When trigonal MnNbBr₆ (space group No. 149) is calculated with r2SCAN+U+rVV10, the ΔEf is -1.09 eV per atom.

When monoclinic strontium aluminum fluoride (space group No. 11) is calculated with r²SCAN, the ρ is 4.02 g/cc and the E_coh is 5.41 eV per atom.